AgMnO2 (space group #12) (300 K) was studied in r2SCAN+U, where its lattice thermal conductivity within one 100 nm grain (a) equals 6.2 W/(m K), its lattice thermal conductivity within one 100 nm grain (b) equals 22 W/(m K) and its lattice thermal conductivity within one 100 nm grain (c) equals 12 W/(m K).
Within r2SCAN meta-GGA, CaTiN2 (space group #59) (600 K) is found to have a lattice thermal conductivity within one 100 nm grain (a) of 3.4 W/(m K), a lattice thermal conductivity within one 100 nm grain (b) of 4.5 W/(m K) and a lattice thermal conductivity within one 100 nm grain (c) of 3.3 W/(m K).
Within r2SCAN meta-GGA, LiNdP4O12 (space group C2/c) (at 300 K) is found to have a lattice thermal conductivity within one 100 nm grain (a) of 2.3 W/(m K), a lattice thermal conductivity within one 100 nm grain (b) of 2.5 W/(m K) and a lattice thermal conductivity within one 100 nm grain (c) of 2.0 W/(m K).
Within r2SCAN meta-GGA, ordered Ba0.5Sr1.5Sn (space group #26) (300 K) is found to have a lattice thermal conductivity within one 100 nm grain (a) of 0.70 W/(m K), a lattice thermal conductivity within one 100 nm grain (b) of 0.69 W/(m K) and a lattice thermal conductivity within one 100 nm grain (c) of 0.68 W/(m K).
Sr2Hf3S8 (space group #12) (600 K) was studied in r2SCAN+rVV10, where its lattice thermal conductivity within one 100 nm grain (a) equals 1.1 W/(m K), its lattice thermal conductivity within one 100 nm grain (b) equals 1.3 W/(m K) and its lattice thermal conductivity within one 100 nm grain (c) equals 1.5 W/(m K).
Zn4MnSe4S (space group #44) (300 K) was studied in r2SCAN meta-GGA, where its lattice thermal conductivity within one 100 nm grain (a) equals 6.6 W/(m K), its lattice thermal conductivity within one 100 nm grain (b) equals 4.2 W/(m K) and its lattice thermal conductivity within one 100 nm grain (c) equals 5.3 W/(m K).
Within r2SCAN meta-GGA, Zn(OH)2 (space group P212121) (at 300 K) is found to have a lattice thermal conductivity within one 100 nm grain (a) of 3.5 W/(m K), a lattice thermal conductivity within one 100 nm grain (b) of 3.7 W/(m K) and a lattice thermal conductivity within one 100 nm grain (c) of 3.5 W/(m K).
BaMg2Si2O7 (space group #15) (600 K) was studied in r2SCAN meta-GGA, where its lattice thermal conductivity within one 100 nm grain (a) equals 1.0 W/(m K), its lattice thermal conductivity within one 100 nm grain (b) equals 1.6 W/(m K) and its lattice thermal conductivity within one 100 nm grain (c) equals 1.3 W/(m K).
Within r2SCAN meta-GGA, Cs2CuF4 (space group Cmce) (at 300 K) is found to have a lattice thermal conductivity within one 100 nm grain (a) of 0.73 W/(m K), a lattice thermal conductivity within one 100 nm grain (b) of 1.2 W/(m K) and a lattice thermal conductivity within one 100 nm grain (c) of 1.2 W/(m K).
La2Al2GeS8 (space group #36) (300 K) was studied in r2SCAN meta-GGA, where its lattice thermal conductivity within one 100 nm grain (a) equals 1.4 W/(m K), its lattice thermal conductivity within one 100 nm grain (b) equals 1.6 W/(m K) and its lattice thermal conductivity within one 100 nm grain (c) equals 0.92 W/(m K).
Within r2SCAN meta-GGA, BaRh(PO4)2 (space group #12) (600 K) is found to have a lattice thermal conductivity within one 100 nm grain (a) of 1.2 W/(m K), a lattice thermal conductivity within one 100 nm grain (b) of 1.8 W/(m K) and a lattice thermal conductivity within one 100 nm grain (c) of 0.74 W/(m K).
Within r2SCAN meta-GGA, MgGe2O5 (space group #2) (600 K) is found to have a lattice thermal conductivity within one 100 nm grain (a) of 3.7 W/(m K), a lattice thermal conductivity within one 100 nm grain (b) of 3.7 W/(m K) and a lattice thermal conductivity within one 100 nm grain (c) of 3.5 W/(m K).
Within r2SCAN meta-GGA, La3UO6Cl3 (space group #176) (300 K) is found to have a lattice thermal conductivity within one 100 nm grain (a) of 0.89 W/(m K), a lattice thermal conductivity within one 100 nm grain (b) of 0.89 W/(m K) and a lattice thermal conductivity within one 100 nm grain (c) of 2.3 W/(m K).
Within r2SCAN+U, CuCr(PO4)2 (space group #11) (600 K) is found to have a lattice thermal conductivity within one 100 nm grain (a) of 2.9 W/(m K), a lattice thermal conductivity within one 100 nm grain (b) of 3.2 W/(m K) and a lattice thermal conductivity within one 100 nm grain (c) of 3.0 W/(m K).
BaTa2O6 (space group Pbam) (at 300 K) was studied in r2SCAN meta-GGA, where its lattice thermal conductivity within one 100 nm grain (a) equals 2.0 W/(m K), its lattice thermal conductivity within one 100 nm grain (b) equals 1.8 W/(m K) and its lattice thermal conductivity within one 100 nm grain (c) equals 7.8 W/(m K).
ZrSiTe4 (space group #36) (600 K) was studied in r2SCAN+rVV10, where its lattice thermal conductivity within one 100 nm grain (a) equals 3.2 W/(m K), its lattice thermal conductivity within one 100 nm grain (b) equals 0.35 W/(m K) and its lattice thermal conductivity within one 100 nm grain (c) equals 1.0 W/(m K).